Simulation summary

gas-phase ion-pair formation e⁻ + SnH3(SMe) → SnH3⁺ + SMe⁻ + e⁻ / r2SCAN-D4//ωB97X-D3(BJ) (remark: not checked against measurements) / thermochemical threshold at 0 K 8.81 eV
the gas-phase ion-pair formation e⁻ + ZnFI → ZnI⁺ + F⁻ + e⁻ / ωB97M-V//ωB97X-D3(BJ) (remark: not checked against measurements) / thermochemical threshold at 0 K 10.04 eV
gas-phase dissociative ionization e⁻ + Mo(NMe2) → Mo + NMe2⁺ + 2 e⁻ / ωB97M-V//ωB97X-D3(BJ) (remark: not checked against measurements; a ground state's spin is unsure; the ion is taken intact, though it has a lower isomer) / thermochemical threshold at 0 K 11.00 eV
gas-phase dissociative ionization e⁻ + Ga(tBu)2 → Ga(tBu)⁺ + tBu + 2 e⁻ / r2SCAN-D4//ωB97X-D3(BJ) (remark: not checked against measurements) / thermochemical threshold at 0 K 7.60 eV
gas-phase dissociative ionization e⁻ + SnMe(SiH3) → Sn(SiH3) + CH3⁺ + 2 e⁻ / PBE0-D3(BJ)//ωB97X-D3(BJ) (remark: not checked against measurements) / thermochemical threshold at 0 K 12.22 eV
dissociative electron ionisation of an isolated Sn(OH)4 molecule into Sn(OH)3⁺, neutral OH and 2 outgoing electrons / ωB97M-V//ωB97X-D3(BJ) (remark: not checked against measurements) / thermochemical threshold at 0 K 11.81 eV
gas-phase dissociative ionization e⁻ + ZnMe(SiMe3) → ZnMe⁺ + SiMe3 + 2 e⁻ / ωB97M-V//ωB97X-D3(BJ) (remark: not checked against measurements) / thermochemical threshold at 0 K 10.22 eV
electron-attachment-induced fragmentation of vapor-phase SiFClBrI into SiFBrI⁻ and neutral Cl / ωB97M-V//ωB97X-D3(BJ) (remark: not checked against measurements) / thermochemical threshold at 0 K 1.51 eV
dissociative attachment process e + PtOBr2 → O⁻ + PtBr2 in the gas phase / CCSD(T)//ωB97X-D3(BJ) (remark: not checked against measurements; a ground state's spin is unsure) / thermochemical threshold at 0 K 1.13 eV
gas-phase dissociative ionization e⁻ + Hf(NMe2)3(OMe) → Hf(NMe2)3⁺ + OCH3 + 2 e⁻ / B2GP-PLYP-D3(BJ)//ωB97X-D3(BJ) (remark: not checked against measurements) / thermochemical threshold at 0 K 10.53 eV
gas-phase dissociative ionization e⁻ + Rh(iPr-amd) → Rh⁺ + iPr-amd + 2 e⁻, iPr-amd: N,N'-diisopropylacetamidinato / PBE0-D3(BJ)//ωB97X-D3(BJ) (remark: not checked against measurements; a ground state's spin is unsure; an atom's spin-orbit lowering may be too small) / thermochemical threshold at 0 K 10.42 eV
gas-phase reaction e + TiOI2 → TiI2 + O⁺ + 2e / ωB97M-V//ωB97X-D3(BJ) (remark: not checked against measurements; unsure, as CCSD(T) disagrees) / thermochemical threshold at 0 K 19.93 eV
the gas-phase dissociative ionization e⁻ + AlCl(NH2)2 → Al(NH2)2⁺ + Cl + 2 e⁻ / CCSD(T)//ωB97X-D3(BJ) (remark: not checked against measurements) / thermochemical threshold at 0 K 11.89 eV
the gas-phase dissociative ionization e⁻ + ScOBr → ScBr + O⁺ + 2 e⁻ / B2GP-PLYP-D3(BJ)//ωB97X-D3(BJ) (remark: not checked against measurements; a ground state's spin is unsure) / thermochemical threshold at 0 K 20.90 eV
gas-phase DEA pathway of Se(NCO)2 with Se(NCO)⁻ as the ionic fragment and NCO as the neutral fragment / CCSD(T)//ωB97X-D3(BJ) (remark: not checked against measurements) / thermochemical threshold at 0 K -0.12 eV
gas-phase dissociative ionization e⁻ + CuCl(vtms) → Cu(vtms) + Cl⁺ + 2 e⁻, vtms: vinyltrimethylsilane / ωB97M-V//ωB97X-D3(BJ) (remark: not checked against measurements) / thermochemical threshold at 0 K 18.15 eV